{"compound": "In2GeS", "space_group": "I-42d", "method": "r2SCANh", "enthalpy of formation [eV per atom]": -0.36}
{"compound": "CuAlSnS4", "space_group": "Imma", "method": "r2SCAN+rVV10", "enthalpy of formation [eV per atom]": -0.79}
{"compound": "alpha-Cu3V2O8", "space_group": "P-1", "method": "r2SCAN+U", "enthalpy of formation [eV per atom]": -1.64}
{"compound": "Cu3Ru4O12", "space_group": "Im-3", "method": "DFT-r2SCAN", "enthalpy of formation [eV per atom]": -1.02}
{"compound": "Ag4SiO4", "space_group": "P42/n", "method": "DFT-r2SCAN", "enthalpy of formation [eV per atom]": -1.12}
{"compound": "Hg2ZnTe3", "space_group": "Cc", "method": "r2SCAN+rVV10", "enthalpy of formation [eV per atom]": -0.28}
{"compound": "PbRhTe", "space_group": "P21/c", "method": "DFT-r2SCAN", "enthalpy of formation [eV per atom]": -0.40}
{"compound": "CaTiSiO5", "space_group": "C2/c", "lab value": "CaTiSiO5 (sphene): formation enthalpy -2603 kJ/mol (298.15 K)", "method": "r2SCAN+rVV10", "enthalpy of formation [eV per atom]": -3.38}
{"compound": "CoAl6Si2", "space_group": "P-62m", "method": "DFT-r2SCAN", "enthalpy of formation [eV per atom]": -0.10}
{"compound": "perovskite NdCrO3", "method": "r2SCAN+U", "enthalpy of formation [eV per atom]": -3.16}
{"compound": "PbCu2O2", "space_group": "C2/c", "method": "DFT-r2SCAN", "enthalpy of formation [eV per atom]": -0.79}
{"compound": "ordered Sn0.5Ge0.5Te", "space_group": "R3m", "method": "r2SCAN+rVV10", "enthalpy of formation [eV per atom]": -0.15}
{"compound": "Bi2GeTe4", "space_group": "R3m", "lab value": "Bi2GeTe4 (R-3m): formation enthalpy -114 kJ/mol, or -0.169 eV/atom", "method": "r2SCAN+rVV10", "enthalpy of formation [eV per atom]": -0.18}
{"compound": "CuBS2", "space_group": "I-42d", "method": "DFT-HSE06", "enthalpy of formation [eV per atom]": -0.46}
{"compound": "Ti6Al2H", "space_group": "Fm-3m", "method": "DFT-r2SCAN", "enthalpy of formation [eV per atom]": -0.35}
{"compound": "SrHgSn", "space_group": "P63/mmc", "method": "r2SCAN+rVV10", "enthalpy of formation [eV per atom]": -0.65}
{"compound": "Lu2V2O7", "space_group": "P-1", "method": "r2SCAN+U", "enthalpy of formation [eV per atom]": -3.15}
{"compound": "Fe3Co4Ge", "space_group": "Im-3m", "method": "DFT-r2SCAN", "enthalpy of formation [eV per atom]": -0.20}
{"compound": "TaVB4", "space_group": "P6/mmm", "method": "DFT-r2SCAN", "enthalpy of formation [eV per atom]": -0.73}
{"compound": "NaNiIO6", "space_group": "P312", "method": "DFT-r2SCAN", "enthalpy of formation [eV per atom]": -0.84}
{"compound": "Sm2Rh3Ga9", "space_group": "Cmcm", "method": "DFT-r2SCAN", "enthalpy of formation [eV per atom]": -0.77}
{"compound": "Pd5TlSb", "space_group": "P4/mmm", "method": "DFT-r2SCAN", "enthalpy of formation [eV per atom]": -0.37}
{"compound": "CdGaO(BO3)", "space_group": "Ccc2", "method": "DFT-r2SCAN", "enthalpy of formation [eV per atom]": -2.05}
{"compound": "InTe3", "space_group": "Cmcm", "method": "r2SCAN+rVV10", "enthalpy of formation [eV per atom]": -0.19}